{"compound": "hydroxylated wurtzite ZnO(0001), with 5.6 bridging OH per nm²", "system": "surface Zn atom (bonded to 3 O, and to N of the adsorbate; 1.1 Å below the adsorbate-free surface's top heavy atom) beside the adsorbed product of the step O-In(NMe2)2* + H2O → O-In(NMe2)(OH)* + HNMe2 (earlier: In(NMe2)3 monomer binds at O-H and loses NMe2 as HNMe2), coverage 0.92 per nm²", "method": "PBEsol ΔSCF on r²SCAN+rVV10 geometries", "remark": "its lab check passed, but had no case like this; the slab has an unscreened polarization field; the slab's own field lowers the top's lines by roughly 0.2 eV against the substrate's; the product may have lower forms", "EB(Zn 2p3/2) − EB(substrate Zn 2p3/2) [eV]": 0.18}